First-principles data

MgCdSn2O4 [Pm]
functional: DFT-r2SCAN
formation energy from the elements: -1.6 eV per atom

HfZr3C2N2 [Cm]
functional: PET-MAD-S 1.6 (machine-learned potential)
formation energy from the elements: -1.6 eV per atom

In2MnF4 [I4/mmm]
functional: DFT-PBEsol
formation energy from the elements: -1.8 eV per atom

RuIr3GeSi3 [R3]
functional: DFT (LDA)
formation energy from the elements: -0.5 eV per atom

HgZrNSb [P3m1]
functional: PET-MAD-S 1.6 (machine-learned potential)
remark: doubtful: it relaxed to a cell whose proportions differ from the given one's by over 8%
formation energy from the elements: 0.1 eV per atom

Ni3Ag3Sn2 [Amm2]
functional: MACE-MPA-0 (machine-learned potential)
formation energy from the elements: 0.0 eV per atom

Cd4SSe2Te [P3m1]
functional: DFT-PBEsol
formation energy from the elements: -0.5 eV per atom

Sr2IrSnO6 [P4/mmm]
functional: SevenNet-0 (machine-learned potential)
formation energy from the elements: -1.9 eV per atom

LaYAl2O6 [R32]
functional: DFT-PBE
remark: doubtful: it includes the strain energy of another functional's geometry
formation energy from the elements: -3.2 eV per atom

Zn4SSeTe2 [P-42m]
functional: PBEsol+D3(BJ)
remark: doubtful: it includes the strain energy of another functional's geometry
formation energy from the elements: -0.5 eV per atom

Pb4ZrO6 [R-3c]
functional: DFT-PBE
remark: doubtful: it includes the strain energy of another functional's geometry
formation energy from the elements: -1.5 eV per atom

Pb2CdI6 [P3m1]
functional: DFT (LDA)
remark: doubtful: it includes the strain energy of another functional's geometry
formation energy from the elements: -0.9 eV per atom

molybdenum mononitride (MoN) [I4/mmm]
functional: PET-OMAD-S (machine-learned potential)
remark: doubtful: it includes the strain energy of another functional's geometry
formation energy from the elements: -0.3 eV per atom
observed: MoN (phase not stated): formation enthalpy -17 kcal/mol, or -0.369 eV/atom

Ni8Ge3Si5 [Cm]
functional: DFT-r2SCAN
remark: doubtful: it includes the strain energy of another functional's geometry
formation energy from the elements: -0.4 eV per atom

TaGa [P4/mmm]
functional: DFT-PBE
formation energy from the elements: -0.1 eV per atom

MoTiCN [P4/mmm]
functional: PET-OMat-S (machine-learned potential)
formation energy from the elements: -0.7 eV per atom